{"compound": "InGaZnO4 in the amorphous phase", "system": "O atom (bonded to 1 In, 1 Ga and 2 Zn; 2.54 Å from the defect) at interstitial H (charge -1; as H on metal; nearest metals Ga at 1.8 Å, In at 1.9 Å, Ga at 2.7 Å, Zn at 3.0 Å and In at 3.1 Å)", "method": "LAK on r2SCAN geometries", "remark": "such values missed their lab check; a learned potential made the glass; usually not the lowest form at this charge", "quadrupole coupling C_Q of ¹⁷O [MHz]": -2.28}
{"compound": "amorphous In-Ga-Zn oxide (In:Ga:Zn = 1:1:4)", "system": "O atom (bonded to 1 In, 1 Ga and 2 Zn; 3.28 Å from the defect) at an O vacancy holding two H (charge +2; as one H on metal and a hydroxyl; the missing O was bonded to 4 Zn; nearest metals Zn at 2.0 Å, Zn at 2.3 Å, Zn at 2.3 Å, Zn at 2.3 Å and Zn at 3.5 Å)", "method": "LAK on r2SCAN geometries", "remark": "such values missed their lab check; a learned potential made the glass", "quadrupole coupling C_Q of ¹⁷O [MHz]": -1.62}
{"compound": "amorphous In-Ga-Zn-O (In:Ga:Zn = 2:1:3)", "system": "O atom (bonded to 1 In, 1 Ga and 2 Zn; 3.31 Å from the defect) at interstitial H (charge -1; as H on metal; nearest metals In at 1.7 Å, Ga at 2.6 Å, Zn at 2.7 Å, Ga at 2.8 Å and Zn at 3.1 Å)", "method": "LAK on r2SCAN geometries", "remark": "such values missed their lab check; a learned potential made the glass; usually not the lowest form at this charge; includes a lasting rearrangement of the glass", "quadrupole coupling C_Q of ¹⁷O [MHz]": -1.00}
{"compound": "amorphous In-Ga-Zn-O (In:Ga:Zn = 2:1:1)", "system": "O atom (bonded to 3 In and 1 Zn at 2.04 to 2.16 Å), quenched, defect-free, sample ID 2", "method": "r2SCAN meta-GGA", "remark": "such values missed their lab check; a learned potential made the glass", "quadrupole coupling C_Q of ¹⁷O [MHz]": -3.37, "field-gradient asymmetry η": 0.84}
{"compound": "gallium zinc oxide (amorphous, 2 Ga per 1 Zn)", "system": "O atom (neighbours Ga at 1.84 Å (which has 4 O), Ga at 1.87 Å (5 O), Zn at 2.08 Å (4 O), Zn at 2.17 Å (5 O); 2.47 Å from the defect) at an O vacancy (charge +2; the missing O was bonded to 3 Ga; nearest metals Ga at 2.4 Å, Ga at 2.5 Å, Ga at 2.6 Å, Ga at 2.8 Å and Zn at 3.0 Å)", "method": "LAK on r2SCAN geometries", "remark": "such values missed their lab check; a learned potential made the glass; includes a lasting rearrangement of the glass", "quadrupole coupling C_Q of ¹⁷O [MHz]": 3.06, "field-gradient asymmetry η": 0.24}
{"compound": "amorphous In-Ga-Zn-O (In:Ga:Zn = 1:3:2)", "system": "O atom (bonded to 1 Ga and 3 Zn; 3.66 Å from the defect) at interstitial H (charge +1; as a hydroxyl; nearest metals Zn at 2.2 Å, Zn at 2.4 Å, Ga at 2.4 Å, Zn at 2.5 Å and Zn at 2.5 Å)", "method": "r2SCAN meta-GGA", "remark": "such values missed their lab check; a learned potential made the glass", "quadrupole coupling C_Q of ¹⁷O [MHz]": -3.13, "field-gradient asymmetry η": 0.44}